{"compound": "beta-AgGaO₂", "method": "r2SCANh", "theoretical band gap [eV]": 1.57, "experimental value": "band gap 2.18 eV (β, cristobalite structure)"}
{"compound": "monoclinic AsP₃Sn₂Zn₂", "space_group": "C2, no. 5", "method": "hybrid DFT (HSE06)", "theoretical band gap [eV]": 1.40}
{"compound": "monoclinic Ga₂O₇Si₂", "space_group": "C2/c, no. 15", "method": "r2SCAN+rVV10", "theoretical band gap [eV]": 4.79}
{"compound": "orthorhombic Bi₂O₉SrTa₂", "space_group": "Cmc2₁, no. 36", "method": "hybrid DFT (HSE06)", "theoretical band gap [eV]": 3.79, "experimental value": "band gap 3.94 eV (photoconductivity)"}
{"compound": "monoclinic O₃₂PdSn₄Sr₂₃", "space_group": "P2/m, no. 10", "system": "treated as non-magnetic", "method": "r2SCANh", "theoretical band gap [eV]": 1.69}
{"compound": "orthorhombic Ag₂GePbS₄", "space_group": "Ama2, no. 40", "method": "DD-r2SCANH with spin-orbit coupling", "theoretical band gap [eV]": 1.98, "experimental value": "band gap 1.68 eV (orthorhombic)"}
{"compound": "monoclinic MgSe₃Zn₂", "space_group": "Cc, no. 9", "method": "evGW0", "theoretical band gap [eV]": 3.44}
{"compound": "monoclinic Cu₂KS₃", "space_group": "P2₁/c, no. 14", "method": "HSEsol", "theoretical band gap [eV]": 1.90}
{"compound": "orthorhombic Ba₈CdO₂₄Zn₁₅", "space_group": "Fmm2, no. 42", "method": "r2SCANh", "theoretical band gap [eV]": 2.83}
{"compound": "monoclinic Cu₁₅O₁₆Sr₈Tl", "space_group": "C2/m, no. 12", "method": "hybrid DFT (HSE06)", "theoretical band gap [eV]": 2.49}
{"compound": "rhombohedral Be₉Nb₂Ta", "space_group": "R3̄m, no. 166", "method": "DFT (r2SCAN)", "theoretical band gap [eV]": 0.00}
{"compound": "tetragonal Ag₂₃AuO₃₂P₈", "space_group": "I4̄, no. 82", "method": "r2SCANh", "theoretical band gap [eV]": 1.21}
{"compound": "NaGaTe2", "space_group": "I-42d", "method": "hybrid DFT (HSE06)", "theoretical band gap [eV]": 2.29}
{"compound": "hexagonal GaLuO₃", "space_group": "P6₃cm, no. 185", "method": "hybrid DFT (HSE06)", "theoretical band gap [eV]": 4.60}
{"compound": "monoclinic Cu₂SiTe₃", "space_group": "Cc, no. 9", "method": "HSEsol", "theoretical band gap [eV]": 0.98}
{"compound": "triclinic AgC₆N₅H₄", "space_group": "P1̄, no. 2", "method": "hybrid DFT (HSE06)", "theoretical band gap [eV]": 4.01}